Calculated properties

With PBEsol (partly with r2SCAN force constants) + T-matrix and Boltzmann transport, we obtain for Si-site vanadium in 4H-silicon carbide (4H, Si(k) site, charge state -1, 2 unpaired electrons, free-carrier scattering neglected, directionally averaged) (remark: the same calculation in r2SCAN missed its lab check on dopants that give free carriers; the defect's scattering is probably a little low; leaves out scattering by the defect's spin or reorientation; from a small supercell, whose images affect the defect strongly; sensitive to a small gap between the defect's levels) a phononic thermal conductivity at room temperature with 1 × 10¹⁷ defects per cubic centimeter of 423 W m-1 K-1, a 300 K lattice thermal conductivity at a defect density of 1E18 cm-3 of 408 W m-1 K-1, a 300 K lattice thermal conductivity at a defect density of 1E19 cm-3 of 335 W m-1 K-1, a lattice heat conductivity for 1 × 10²⁰ defects per cubic centimetre at room temperature of 198 W m-1 K-1 and a lattice thermal conductivity κ_L (300 K, 1e21 defects/cm³) of 87.6 W m-1 K-1.

With r2SCAN + T-matrix and Boltzmann transport, we obtain for Al-site As in w-aluminum nitride (neutral defects, 1 × 10²⁰ cm⁻³, directionally averaged) (remark: this method missed its lab check) a LTC at room temperature with a 20 nm boundary MFP of 27.1 W m-1 K-1, a LTC at room temperature with a 100 nm boundary MFP of 52.1 W m-1 K-1 and a LTC at room temperature with a 1000 nm boundary MFP of 76.8 W m-1 K-1.

With HSE06 (partly with r2SCAN force constants) + T-matrix and Boltzmann transport, we obtain for a vacant In lattice site in bixbyite indium oxide (In site with C2 symmetry, charge state -3, free-carrier scattering neglected) (remark: the same calculation in r2SCAN missed its lab check on dopants that give free carriers; the defect's scattering is probably a little low; the change in the bonds probably reaches beyond the atoms calculated; a lower structure may have been missed; this charge state may not be the stable one) a phononic thermal conductivity at room temperature with 1 × 10¹⁷ defects per cubic centimeter of 12.8 W m-1 K-1, a 300 K lattice thermal conductivity at a defect density of 1E18 cm-3 of 12.7 W m-1 K-1, a 300 K lattice thermal conductivity at a defect density of 1E19 cm-3 of 12.3 W m-1 K-1 and a lattice heat conductivity for 1 × 10²⁰ defects per cubic centimetre at room temperature of 9.90 W m-1 K-1.

With r2SCAN + T-matrix and Boltzmann transport, we obtain for O-site S in α-alumina [R-3c] (neutral defects, 1 × 10²⁰ cm⁻³, directionally averaged) (remark: this method missed its lab check) a lattice thermal conductivity at room temperature with defect scattering from the mass difference only of 38.3 W m-1 K-1 and a phonon thermal conductivity at room temperature with defect-induced force-constant changes but no mass difference of 34.2 W m-1 K-1.

Calculations on Zn-site Hf in indium gallium zinc oxide [R3m] (ordered host, defect charge +2, defect density 1E20/cm³, carrier scattering of phonons omitted, direction-averaged) with HSE06 (partly with r2SCAN force constants) + T-matrix and Boltzmann transport (remark: the same calculation in r2SCAN missed its lab check on dopants that give free carriers; the real, disordered material conducts heat much less well) yield a lattice thermal conductivity at room temperature with defect scattering from the mass difference only of 19.8 W m-1 K-1.

With PBEsol (partly with r2SCAN force constants) + T-matrix and Boltzmann transport, we obtain for Si-site vanadium in beta-silicon nitride (isotropic average, -1 charge state, 2 unpaired spins, electron-phonon scattering not included) (remark: the same calculation in r2SCAN missed its lab check on dopants that give free carriers; the defect's scattering is probably a little low; leaves out scattering by the defect's spin or reorientation; this method makes the pure crystal's conductivity far too high) a phononic thermal conductivity at room temperature with 1 × 10¹⁷ defects per cubic centimeter of 162 W m-1 K-1, a 300 K lattice thermal conductivity at a defect density of 1E18 cm-3 of 158 W m-1 K-1, a 300 K lattice thermal conductivity at a defect density of 1E19 cm-3 of 131 W m-1 K-1, a lattice heat conductivity for 1 × 10²⁰ defects per cubic centimetre at room temperature of 67.7 W m-1 K-1 and a lattice thermal conductivity κ_L (300 K, 1e21 defects/cm³) of 25.7 W m-1 K-1.

Calculations on O-site Se in B1 magnesium oxide (charge-neutral) with r2SCAN + T-matrix and Boltzmann transport (remark: this method missed its lab check) yield a phononic thermal conductivity at room temperature with 1 × 10¹⁷ defects per cubic centimeter of 53.7 W m-1 K-1, a 300 K lattice thermal conductivity at a defect density of 1E18 cm-3 of 53.4 W m-1 K-1, a 300 K lattice thermal conductivity at a defect density of 1E19 cm-3 of 50.4 W m-1 K-1, a lattice heat conductivity for 1 × 10²⁰ defects per cubic centimetre at room temperature of 37.2 W m-1 K-1 and a lattice thermal conductivity κ_L (300 K, 1e21 defects/cm³) of 17.8 W m-1 K-1.

With HSE06 (partly with r2SCAN force constants) + T-matrix and Boltzmann transport, we obtain for substitutional Cd in cubic diamond (carbon) (defect density 1e20 cm-3, +1 charge state, 3 unpaired spins, electron-phonon scattering not included) (remark: the same calculation in r2SCAN missed its lab check on dopants that give free carriers; leaves out scattering by the defect's spin or reorientation; from a small supercell, whose images affect the defect strongly) a lattice thermal conductivity at room temperature with defect scattering from the mass difference only of 574 W m-1 K-1 and a phonon thermal conductivity at room temperature with defect-induced force-constant changes but no mass difference of 840 W m-1 K-1.

With r2SCAN + T-matrix and Boltzmann transport, we obtain for Ga-site Co in zincblende gallium phosphide (defect density 1e20 cm-3, -1 charge state, 3 unpaired spins, electron-phonon scattering not included) (remark: this method missed its lab check on dopants that give free carriers; leaves out scattering by the defect's spin or reorientation; the change in the bonds probably reaches beyond the atoms calculated) a lattice thermal conductivity at room temperature with defect scattering from the mass difference only of 100 W m-1 K-1.

With PBEsol (partly with r2SCAN force constants) + T-matrix and Boltzmann transport, we obtain for substitutional Hf in diamond-cubic germanium [Fd-3m] (charge-neutral defect, Hf relaxed from the lattice site to an interstitial-like position next to a vacancy) (remark: the same calculation in r2SCAN missed its lab check; rough, as its electronic state depends on the k-points; the host's gap nearly or wholly closes in this functional; rough, as an atom is too loosely held to be harmonic; sensitive to a small gap between the defect's levels) a phononic thermal conductivity at room temperature with 1 × 10¹⁷ defects per cubic centimeter of 48.8 W m-1 K-1, a 300 K lattice thermal conductivity at a defect density of 1E18 cm-3 of 43.9 W m-1 K-1, a 300 K lattice thermal conductivity at a defect density of 1E19 cm-3 of 29.4 W m-1 K-1 and a lattice heat conductivity for 1 × 10²⁰ defects per cubic centimetre at room temperature of 10.3 W m-1 K-1.